Simulation summary

r²SCAN run on orthorhombic Y2NiRuGa4 (Amm2) finished: mean Bader effective charge QB of Y = 1.66 e, mean Bader effective charge QB of Ni = -0.87 e, mean Bader effective charge QB of Ru = -1.26 e, mean Bader effective charge QB of Ga = -0.30 e
r2SCAN+rVV10 run on monoclinic Na2PdBr6 (P21/c) finished: mean Bader effective charge QB of Na = 0.89 e, mean Bader effective charge QB of Pd = 0.71 e, mean Bader effective charge QB of Br = -0.41 e
r2SCAN+U+rVV10 run on hexagonal MoI3 (P63/mcm) finished: mean Bader effective charge QB of Mo = 1.22 e, mean Bader effective charge QB of I = -0.41 e
r2SCAN+rVV10 run on rhombohedral Ba2AgSi (R3m) finished: mean Bader effective charge QB of Ba = 0.96 e, mean Bader effective charge QB of Ag = -0.64 e, mean Bader effective charge QB of Si = -1.10 e
r²SCAN run on tetragonal Ni9Al2Sn (P4/mmm) finished: mean Bader effective charge QB of Ni = -0.52 e, mean Bader effective charge QB of Al = 2.02 e, mean Bader effective charge QB of Sn = 0.59 e
r²SCAN run on monoclinic K2Pt(NO2)4Cl2 (P21/c) finished: mean Bader effective charge QB of K = 0.91 e, mean Bader effective charge QB of Pt = 1.17 e, mean Bader effective charge QB of N = 0.51 e, mean Bader effective charge QB of Cl = -0.47 e, mean Bader effective charge QB of O = -0.51 e
r²SCAN run on EuPtGa (Pnma) finished: mean Bader effective charge QB of Eu = 1.33 e, mean Bader effective charge QB of Pt = -1.52 e, mean Bader effective charge QB of Ga = 0.19 e
r²SCAN run on Sc2Co5CuB2 (P4/mbm) finished: mean Bader effective charge QB of Sc = 1.53 e, mean Bader effective charge QB of Co = -0.32 e, mean Bader effective charge QB of Cu = -0.29 e, mean Bader effective charge QB of B = -0.59 e
r²SCAN run on orthorhombic EuReH9 (Cmcm) finished: mean Bader effective charge QB of Eu = 1.61 e, mean Bader effective charge QB of Re = 1.22 e, mean Bader effective charge QB of H = -0.31 e
r²SCAN run on tetragonal Ti5VCo4 (P4/mmm) finished: mean Bader effective charge QB of Ti = 1.18 e, mean Bader effective charge QB of V = -0.58 e, mean Bader effective charge QB of Co = -1.33 e
r²SCAN run on orthorhombic Sc2ZnIn3 (Fmmm) finished: mean Bader effective charge QB of Sc = 1.33 e, mean Bader effective charge QB of Zn = -0.48 e, mean Bader effective charge QB of In = -0.73 e
r2SCAN+U run on trigonal CoSnTeO6 (P-31c) finished: mean Bader effective charge QB of Co = 1.50 e, mean Bader effective charge QB of Sn = 2.57 e, mean Bader effective charge QB of Te = 3.40 e, mean Bader effective charge QB of O = -1.25 e
r²SCAN run on orthorhombic MnPdAs2 (Pmn21) finished: mean Bader effective charge QB of Mn = 0.92 e, mean Bader effective charge QB of Pd = -0.13 e, mean Bader effective charge QB of As = -0.39 e
r²SCAN run on V4InAl (P4/mmm) finished: mean Bader effective charge QB of V = 0.15 e, mean Bader effective charge QB of In = -0.57 e, mean Bader effective charge QB of Al = -0.04 e
r²SCAN run on monoclinic Na2AgMgF6 (P21/c) finished: mean Bader effective charge QB of Na = 0.91 e, mean Bader effective charge QB of Ag = 1.26 e, mean Bader effective charge QB of Mg = 1.79 e, mean Bader effective charge QB of F = -0.81 e
r2SCAN+rVV10 run on tetragonal NaOsCl6 (P42/m) finished: mean Bader effective charge QB of Na = 0.89 e, mean Bader effective charge QB of Os = 1.73 e, mean Bader effective charge QB of Cl = -0.44 e
r²SCAN run on Ir3Ga2B (Pmm2) finished: mean Bader effective charge QB of Ir = -0.63 e, mean Bader effective charge QB of Ga = 0.81 e, mean Bader effective charge QB of B = 0.26 e
r²SCAN run on hexagonal UAuGa (P63/mmc) finished: mean Bader effective charge QB of U = 1.17 e, mean Bader effective charge QB of Au = -1.15 e, mean Bader effective charge QB of Ga = -0.02 e
r²SCAN run on NiPd5Au6 (Immm) finished: mean Bader effective charge QB of Ni = 0.49 e, mean Bader effective charge QB of Pd = 0.04 e, mean Bader effective charge QB of Au = -0.11 e
r2SCAN+rVV10 run on Hf3TeBr7 (Cm) finished: mean Bader effective charge QB of Hf = 1.77 e, mean Bader effective charge QB of Te = -0.83 e, mean Bader effective charge QB of Br = -0.64 e
r²SCAN run on monoclinic VNi6Al3 (P21/m) finished: mean Bader effective charge QB of V = 1.04 e, mean Bader effective charge QB of Ni = -1.13 e, mean Bader effective charge QB of Al = 1.92 e
r²SCAN run on hexagonal NaCeSn (P63/mmc) finished: mean Bader effective charge QB of Na = 0.75 e, mean Bader effective charge QB of Ce = 1.27 e, mean Bader effective charge QB of Sn = -2.02 e
r²SCAN run on monoclinic ZrTi2Ni3PdAs4 (Pm) finished: mean Bader effective charge QB of Zr = 1.63 e, mean Bader effective charge QB of Ti = 1.44 e, mean Bader effective charge QB of Ni = -0.14 e, mean Bader effective charge QB of Pd = -0.46 e, mean Bader effective charge QB of As = -0.91 e
r²SCAN run on tetragonal Ti2TaAg (P4/mmm) finished: mean Bader effective charge QB of Ti = 1.00 e, mean Bader effective charge QB of Ta = -0.98 e, mean Bader effective charge QB of Ag = -1.03 e